{"compound": "CuInSTe", "space_group": "#160", "system": "hole transport", "method": "HSE06 with spin–orbit coupling", "Seebeck coefficient α for a doping density of 1e+18/cm³ at 300 K [μV K⁻¹]": -23, "Seebeck coefficient α for a doping density of 1e+19/cm³ at 300 K [μV K⁻¹]": -24, "Seebeck coefficient α for a doping density of 1e+20/cm³ at 300 K [μV K⁻¹]": -25, "Seebeck coefficient α for a doping density of 1e+21/cm³ at 300 K [μV K⁻¹]": 27}
{"compound": "Fe3H6NaO14S2", "space_group": "#5", "method": "r²SCAN+U", "remark": "without LO-TO splitting", "highest phonon wavenumber at q = 0 (without LO–TO splitting) [cm-1]": 3580}
{"compound": "PrEr3S6", "space_group": "P21/m", "system": "at 600 K", "method": "DFT-r2SCAN", "cubic-to-harmonic force ratio in percent at classical thermal displacements": 24, "Γ_4ph as a percentage of Γ_total for heat-carrying phonons": 8, "wave-like tunneling share of κ_L in percent": 14}
{"compound": "Cu2GaAlSe4", "space_group": "I-4", "method": "DFT-r2SCAN", "mean force-constant self-term for Cu [N/m]": 63, "mean force-constant self-term for Ga [N/m]": 151, "mean force-constant self-term for Al [N/m]": 166, "mean force-constant self-term for Se [N/m]": 149}
{"compound": "coldwellite (Ag2Pd3S)", "method": "DFT-r2SCAN", "one-dimensional rms displacement of Pd atoms at 0 K [angstrom]": 0.044, "one-dimensional rms displacement of Ag atoms at 0 K [angstrom]": 0.044, "one-dimensional rms displacement of S atoms at 0 K [angstrom]": 0.047}
{"compound": "Ni2GaSbO6", "space_group": "R3", "method": "r²SCAN+U and HSE06", "k²_max (thickness-shear mode) [%]": 4.1, "maximum clamped-film piezoelectric constant e_31,f [C/m2]": 0.62, "max. energy harvesting FoM [GPa]": 3.9}
{"compound": "F4Ir", "space_group": "#43", "system": "600 K", "method": "DFT-r2SCAN", "50% thermal conductivity accumulation frequency [cm-1]": 38, "90% thermal conductivity accumulation frequency [cm-1]": 90}
{"compound": "CdMgO2", "space_group": "#166", "system": "300 K", "method": "DFT-r2SCAN", "κ_lat (a axis) [W/mK]": 9.1, "lattice contribution to the b-axis thermal conductivity [W/mK]": 9.1, "c-axis lattice thermal conductivity [W/mK]": 8.1}
{"compound": "Lu4O12Zr3", "space_group": "#1", "system": "600 K", "method": "DFT-r2SCAN", "50% thermal conductivity accumulation frequency [cm-1]": 47, "90% thermal conductivity accumulation frequency [cm-1]": 170}
{"compound": "CdSSe4Zn4", "space_group": "#44", "method": "DFT-r2SCAN", "gravimetric heat capacity at constant volume (298 K) [J g⁻¹ K⁻¹]": 0.326}
{"compound": "AgS2Sc", "space_group": "#164", "method": "DFT-r2SCAN", "mean force-constant self-term for Ag [N/m]": 25, "mean force-constant self-term for Sc [N/m]": 126, "mean force-constant self-term for S [N/m]": 107}
{"compound": "Ag2B2Se3S", "space_group": "C2", "method": "DFT-r2SCAN", "remark": "signs depend on the cell's orientation", "second-order NLO tensor element d23 [pm/V]": 25.5, "second-order NLO tensor element d14 [pm/V]": 13.5, "second-order NLO tensor element d16 [pm/V]": -12.2, "second-order NLO tensor element d22 [pm/V]": 8.95}
{"compound": "LuNiO3", "space_group": "P21/c", "method": "r²SCAN+U", "Lu a-axis RMS displacement at 298 K [angstrom]": 0.066, "r.m.s. amplitude of vibration of lutetium parallel to the b axis at 298 K [angstrom]": 0.058, "rms thermal displacement of Lu atoms parallel to c at 298 K [angstrom]": 0.067, "Ni a-axis RMS displacement at 298 K [angstrom]": 0.057, "r.m.s. amplitude of vibration of nickel parallel to the b axis at 298 K [angstrom]": 0.055, "rms thermal displacement of Ni atoms parallel to c at 298 K [angstrom]": 0.055}
{"compound": "Bi2CaTe4", "space_group": "#166", "method": "r²SCAN+rVV10 and r²SCAN", "effective longitudinal optical phonon frequency [meV]": 15}
{"compound": "HfO4Sn", "space_group": "#65", "method": "DFT-r2SCAN", "vibrational Helmholtz free energy at 50 K [meV atom⁻¹]": 68, "vibrational Helmholtz free energy at 100 K [meV atom⁻¹]": 67, "vibrational Helmholtz free energy at 200 K [meV atom⁻¹]": 58, "vibrational Helmholtz free energy at 298 K [meV atom⁻¹]": 42, "vibrational Helmholtz free energy at 600 K [meV atom⁻¹]": -42, "vibrational Helmholtz free energy at 1000 K [meV atom⁻¹]": -209}
{"compound": "Lu4Hf3O12", "space_group": "P-1", "method": "DFT-r2SCAN", "Fröhlich binding energy for holes [meV]": 422, "electron Fröhlich polaron binding energy [meV]": 216}